DFT results

DFT (PBEsol) run on orthorhombic MoWNSi (space group Pmm2, No. 25) finished: lowest optical phonon frequency at Γ (imaginary shown as negative) = 130.2 1/cm
optB88-vdW run on HfSiC2 (space group P3m1), -1.6% biaxial strain in the (0001) plane finished: calculated minimum vertical band gap = 1.044 eV
DFT (PBEsol) run on cubic Rb (space group Im-3m, No. 229), -1.6% biaxial strain in the (001) plane (remark: doubtful: the k-mesh, or the interpolation on it, may be too coarse) finished: strain energy = -0.893 meV/atom, half-trace of the in-plane stress tensor (compression negative) = 0.042 GPa
DFT (LDA) run on YScN2 (space group P3m1) (remark: without LO-TO splitting) finished: ω_max(Γ) = 565 1/cm